Relaxed structures from a DFT study of the aqueous oxidation of the Ge-Si bond of Ge(OH)2-Si on an edge of a ten-atom cage cut from silicon and capped with H, as on a (100) face, with Si elsewhere (a cluster model of SiGe) by HO2⁻; 3 further explicit waters, multistep oxidation

They can include metastable forms and fragments. Learned potentials proposed many of the starting structures.

The reactants' complex (1 Ge, 23 H, 7 O and 9 Si atoms, charge -1, singlet), relaxed in B3LYP-D4 in a continuum of water:
40
pbc="F F F"
O 2.45 -0.158 0.006
Ge 0.838 -0.669 -0.513
O 1.069 -1.66 -2.048
Si -0.6 1.204 -1.042
Si -1.019 2.362 0.953
Si -2.017 0.927 2.521
Si -4.042 0.136 1.638
Si -3.633 -1.066 -0.336
Si -2.613 0.358 -1.899
Si -2.247 -2.897 0.154
Si -0.219 -2.153 1.068
Si -0.636 -0.908 3.013
O 3.397 -0.363 -3.023
O 4.214 -0.492 -1.837
O 2.942 2.285 -2.894
O 2.999 2.375 -0.188
O 3.482 -1.41 2.079
H 3.214 0.62 -3.054
H 1.816 -1.262 -2.548
H 0.044 2.102 -2.043
H 0.262 2.9 1.496
H -1.926 3.519 0.71
H -2.286 1.686 3.778
H -4.718 -0.742 2.634
H -4.95 1.282 1.351
H -4.925 -1.563 -0.893
H -2.349 -0.387 -3.162
H -3.547 1.474 -2.218
H -2.947 -3.796 1.113
H -1.983 -3.676 -1.088
H 0.678 -3.307 1.365
H -1.315 -1.759 4.03
H 0.647 -0.434 3.6
H 3.523 -0.395 -1.079
H 2.921 2.404 -1.906
H 2.037 2.474 -3.185
H 2.745 1.401 -0.052
H 2.325 2.89 0.28
H 3.295 -2.35 1.939
H 3.074 -0.948 1.282

The products' complex (1 Ge, 23 H, 7 O and 9 Si atoms, charge -1, singlet), relaxed in B3LYP-D4 in a continuum of water:
40
pbc="F F F"
O 2.245 0.893 -1.884
Ge 1.007 0.039 -0.856
O 1.615 -1.475 -0.257
Si -1.185 -0.05 -1.816
Si -2.209 -1.853 -0.724
Si -2.522 -1.35 1.547
Si -4.027 0.451 1.607
Si -2.989 2.37 0.739
Si -2.292 1.993 -1.476
Si -1.22 2.939 2.174
Si 0.408 1.252 2.061
Si -0.58 -0.777 2.746
O 0.967 1.242 0.511
O 4.53 0.947 -0.222
O 2.345 -3.002 -2.236
O 2.823 -0.905 -3.907
O 3.623 -1.183 1.378
H 2.489 0.319 -2.653
H 2.673 -1.722 -3.362
H -1.037 -0.321 -3.273
H -3.548 -2.121 -1.32
H -1.372 -3.071 -0.907
H -3.149 -2.534 2.204
H -5.239 0.112 0.81
H -4.461 0.721 3.006
H -3.977 3.489 0.698
H -3.506 2.001 -2.342
H -1.409 3.102 -1.932
H -1.757 3.076 3.558
H -0.641 4.252 1.772
H 1.54 1.539 2.99
H 0.385 -1.911 2.746
H -1.017 -0.562 4.158
H 3.771 0.988 -0.845
H 1.574 -3.53 -2.492
H 2.035 -2.441 -1.445
H 4.275 0.226 0.398
H 3.761 -0.933 -4.15
H 2.818 -1.311 0.771
H 3.257 -0.898 2.228

An intermediate (1 Ge, 23 H, 7 O and 9 Si atoms, charge -1, singlet), relaxed in B3LYP-D4 in a continuum of water:
40
pbc="F F F"
O -1.883 -2.183 -0.499
Ge -0.356 -1.059 -0.313
O 0.873 -2.454 -0.196
Si 0.12 -0.306 -2.596
Si 2.216 0.718 -2.39
Si 2.197 2.089 -0.479
Si 0.576 3.761 -0.752
Si -1.526 2.789 -1.118
Si -1.427 1.4 -3.01
Si -2.231 1.618 0.799
Si -0.498 0.526 1.957
Si 1.774 0.937 1.529
O -0.753 1.551 3.401
O 0.082 1.098 4.513
O -2.015 -3.745 1.704
O 0.619 -3.471 2.412
O 2.048 -3.676 -2.279
H -2.692 -1.647 -0.522
H 0.894 -2.822 0.716
H 0.115 -1.317 -3.697
H 2.57 1.561 -3.568
H 3.288 -0.307 -2.244
H 3.536 2.743 -0.353
H 0.53 4.629 0.46
H 0.932 4.633 -1.908
H -2.521 3.876 -1.368
H -1.069 2.224 -4.2
H -2.783 0.832 -3.261
H -3.226 0.588 0.378
H -2.977 2.593 1.649
H -0.795 -0.792 2.583
H 2.538 -0.343 1.525
H 2.381 1.777 2.61
H 0.768 1.788 4.549
H -2.022 -3.164 0.895
H -2.623 -3.318 2.326
H -0.352 -3.576 2.25
H 0.687 -2.698 2.993
H 1.603 -3.244 -1.503
H 1.402 -3.609 -2.998
